## Y3Mg3PdPt2 (P-62m, #189)
r²SCAN results
permittivity at 633 nm (ε1): -4.6
permittivity at 633 nm (ε2): 16

## ScAuSb2 (Cm, #8)
r²SCAN results
plasma frequency: 5.55 eV
rms Fermi velocity: 8.91 ×10⁵ m/s
resistivity times mean free path: 14.8 ×10⁻¹⁶ Ω m²
lowest plasma frequency: 5.04 eV
highest plasma frequency: 5.89 eV
resistivity times mean free path along best axis: 12.9 ×10⁻¹⁶ Ω m²

## BaLa2Ir (R-3m), 193Ir Mössbauer spectrum
r²SCAN results
isomer shift against Ir metal (Ir): 3.69 mm/s

## NASICON-type NaSn2(PO4)3 (R-3, #148)
r²SCAN results
electrons per atom (filled shells, O 2p): 5.1
band centre from the valence band top (filled shells, O 2p): -2.56 eV

## Zr2FeIn (P4/mmm, #123)
r²SCAN results
reflectance (450 nm): 52 %
reflectance (550 nm): 54 %
reflectance (633 nm): 54 %
reflectance (650 nm): 54 %

## Hf2Pt2Cu2InAl (P-4m2, #115)
r²SCAN results
remark: metallic, and in good metals electrons carry most of the heat
bulk over shear modulus: 4.15
longitudinal sound speed: 4.14 km/s
transverse sound speed: 1.77 km/s
mean sound speed: 2.00 km/s
Debye temperature: 235 K
minimum lattice thermal conductivity: 0.67 W/(m K)

## MgPt3O8 (R-3m)
r2SCAN+rVV10 results
volume: 11.6 Å³/atom

## SrCuScTe3 (Cmcm)
HSE06 results
computed band gap: 0.92 eV

## C15H12Cl4N4S4 (C2/c, #15)
r2SCAN+rVV10 results
electrons per atom (filled shells, C 2p): 2.8
band centre from the valence band top (filled shells, C 2p): -4.58 eV
electrons per atom (filled shells, H 1s): 0.7
band centre from the valence band top (filled shells, H 1s): -5.48 eV
electrons per atom (filled shells, N 2p): 3.6
band centre from the valence band top (filled shells, N 2p): -4.26 eV

## CsNpSe2F (P2_1/m, #11)
r2SCAN+rVV10 results
mean Bader basin volume (Cs): 38.2 Å³
mean Bader basin volume (Np): 20.0 Å³
mean Bader basin volume (Se): 40.1 Å³
mean Bader basin volume (F): 17.3 Å³

## LaCuZn (P-6m2, #187)
r²SCAN results
nearest neighbours (Cu–Zn): 2.58 Å
nearest neighbours (La–Zn): 3.19 Å

## LaNdH2I4 (P-6m2, #187)
r2SCAN+rVV10 results
electron mass (in the ab plane): 1.6 m_e
electron mass (along c): 3.1 m_e

## BaLaAuSe3 (Cmcm, #63)
r²SCAN results
r2SCAN gap without the coupling: 1.76 eV

## C24H23BrO3 (P1, #1)
r2SCAN+rVV10 shifted to the HSE06 gap results
onset of direct absorption at 1 per μm: 3.79 eV
computed onset above band gap: 0.16 eV
onset of direct absorption at 10 per μm: 4.16 eV
direct absorption at 589 nm: 0.00 per μm
efficiency of an ideal solar cell 0.5 μm thick by direct absorption: 0.2 %

## PdAuSe4 (C2/m)
r²SCAN results
permittivity at 633 nm (ε1): -14
permittivity at 633 nm (ε2): 20

## Au4Zn2In (Cmcm)
r²SCAN results
interband ε2 (0.5 eV): 152
interband ε2 (0.75 eV): 73
interband ε2 (1 eV): 39
interband ε2 (1.25 eV): 29
interband ε2 (1.5 eV): 28
interband ε2 (2 eV): 18